First-principles data

Calculations on the aluminum impurity atom on the (111) facet of cubic Cu (Fm-3m, cubic) (unreconstructed vicinal (332) surface, close-packed B-type steps (triangular microfacet), terrace width 11.7 Å, one Al atom per 7.6 Å of step length) with DFT-PBEsol (remark: not checked against measurements; sensitive to the k-mesh; the binding is too near zero to tell its sign) yield a binding energy to the step (from its best terrace site to its best step site, positive if it gathers at steps) of -0.05 eV, a change in the step energy per length (on moving the Al from the terrace to the step) of 6 meV/Å, a log10 of the ratio of its best step site's occupancy to its best terrace site's (dilute Boltzmann estimate at 25 °C) of -0.8, a log10 of the ratio of its best step site's occupancy to its best terrace site's (dilute Boltzmann estimate at 200 °C) of -0.5 and a log10 of the ratio of its best step site's occupancy to its best terrace site's (dilute Boltzmann estimate at 400 °C) of -0.4.
Calculations on the solute Au on the (0001) surface of Ru (P63/mmc) (unreconstructed, with the B step (close-packed, with a triangular microfacet), on the vicinal (01-19) surface with terraces 10.5 Å wide on average, between A and B steps in turn, one Au per 8.1 Å of step) with DFT-PBEsol (remark: not checked against measurements) yield a binding energy to the step (from its best terrace site to its best step site, positive if it gathers at steps) of 0.18 eV, a change in the step energy per length (on moving the Au from the terrace to the step) of -23 meV/Å, a log10 of the ratio of its best step site's occupancy to its best terrace site's (dilute Boltzmann estimate at 25 °C) of 3.1, a log10 of the ratio of its best step site's occupancy to its best terrace site's (dilute Boltzmann estimate at 200 °C) of 2.0 and a log10 of the ratio of its best step site's occupancy to its best terrace site's (dilute Boltzmann estimate at 400 °C) of 1.4.
With RPBE on rescaled PBEsol geometries, we obtain for atomic oxygen adsorbed on the (111) surface of cubic Ni (Fm-3m, cubic) (unreconstructed vicinal (557), step type: A (close-packed, square microfacet), terrace width: 12.0 Å, coverage: 1 O/7.3 Å of step) (remark: not checked against measurements) a binding energy to the step (from its best terrace site to its best step site, positive if it gathers at steps) of 0.17 eV, a change in the step energy per length (on moving the O from the terrace to the step) of -22 meV/Å, a log10 of the ratio of its best step site's occupancy to its best terrace site's (dilute Boltzmann estimate at 25 °C) of 2.9, a log10 of the ratio of its best step site's occupancy to its best terrace site's (dilute Boltzmann estimate at 200 °C) of 1.8 and a log10 of the ratio of its best step site's occupancy to its best terrace site's (dilute Boltzmann estimate at 400 °C) of 1.3.
With RPBE on rescaled PBEsol geometries, we obtain for atomic hydrogen adsorbed on the (110) surface of cubic Mo (Im-3m, cubic) (H line density of one atom per 8.1 Å of ledge, unreconstructed vicinal (5 4 -1) face with ledges along [1-11] and terraces 11.5 Å across) (remark: not checked against measurements) a binding energy to the step (from its best terrace site to its best step site, positive if it gathers at steps) of 0.10 eV, a change in the step energy per length (on moving the H from the terrace to the step) of -12 meV/Å, a log10 of the ratio of its best step site's occupancy to its best terrace site's (dilute Boltzmann estimate at 25 °C) of 1.6, a log10 of the ratio of its best step site's occupancy to its best terrace site's (dilute Boltzmann estimate at 200 °C) of 1.0 and a log10 of the ratio of its best step site's occupancy to its best terrace site's (dilute Boltzmann estimate at 400 °C) of 0.7.
Calculations on atomic sulfur adsorbed on the (111) surface of cubic Pt (Fm-3m, cubic) (unreconstructed vicinal (557), step type: A (close-packed, square microfacet), terrace width: 13.6 Å, coverage: 1 S/8.3 Å of step) with RPBE on rescaled PBEsol geometries (remark: not checked against measurements) yield a binding energy to the step (from its best terrace site to its best step site, positive if it gathers at steps) of 0.15 eV, a change in the step energy per length (on moving the S from the terrace to the step) of -18 meV/Å, a log10 of the ratio of its best step site's occupancy to its best terrace site's (dilute Boltzmann estimate at 25 °C) of 2.5, a log10 of the ratio of its best step site's occupancy to its best terrace site's (dilute Boltzmann estimate at 200 °C) of 1.6 and a log10 of the ratio of its best step site's occupancy to its best terrace site's (dilute Boltzmann estimate at 400 °C) of 1.1.